Calculated properties

According to TASK, Ag1 Cl6 Rb1 Sn1 in P312 (remark: doubtful) has a mh* (harmonic average over directions) of 6.093 m0.
According to r2SCAN-L, In2GaBSbP3 in Pmm2 has a mh* (harmonic average over directions) of 0.182 m0.
According to mBJ, Al2BP2As in P3m1 has a mh* (harmonic average over directions) of 0.338 m0.
According to r2SCAN meta-GGA, MgZnSe2 in Pna21 has a mh* (harmonic average over directions) of 0.463 m0 and a Γ-point frequency of the computational cell's topmost phonon branch of 297.4 cm^-1.
At the r2SCAN+SOC level, C2 F4 Lu1 Sc3 in Cm (remark: doubtful) shows a mh* (harmonic average over directions) of 1.025 m0.
According to r2SCAN+D3(BJ), La3 O8 Y1 in Cm has a mh* (harmonic average over directions) of 2.264 m0.
At the r2SCAN+D3(BJ) level, Ga1 I1 Se1 in C2/m shows a mh* (harmonic average over directions) of 0.623 m0.
According to r2SCAN+D3(BJ)-ATM, Ag2 Ba1 Se2 Si1 Te2 in C2 has a mh* (harmonic average over directions) of 0.354 m0.
At the HSE06 hybrid DFT level, Ca1 Fe2 I6 in C2/m shows a mh* (harmonic average over directions) of 0.696 m0 and a highest spin magnetic moment among all atomic sites of 3.680 Bohr magnetons.
According to MN15-L, ScGaAlN3 in I4mm has a mh* (harmonic average over directions) of 0.366 m0.
At the r2SCAN+D4 level, Al2 Ba2 Ga2 S3 Se5 in P1 shows a mh* (harmonic average over directions) of 0.702 m0 and a Γ-point frequency of the computational cell's topmost phonon branch of 457.3 cm^-1.
At the rMS-RPBEl level, Cd1 I6 Rh1 Tl1 in P312 shows a mh* (harmonic average over directions) of 1.171 m0.
At the r2SCAN+rVV10 level, Ca4NAsTe in Cmcm shows a mh* (harmonic average over directions) of 0.331 m0.
At the r2SCAN meta-GGA level, Ge1 Pt1 Zr1 in F-43m shows a mh* (harmonic average over directions) of 0.362 m0.
According to r2SCAN+D3(BJ), F2 H4 K3 Na3 in Cm has a mh* (harmonic average over directions) of 5.627 m0.
According to LDA+U, Ag3 Hf1 Li1 Se4 in P-43m has a mh* (harmonic average over directions) of 0.536 m0, a GH of 15.68 GPa, an isotropic Young's modulus in the Voigt–Reuss–Hill (VRH) scheme of 41.59 GPa, a C11 of 69.52 GPa and a C12 of 25.14 GPa.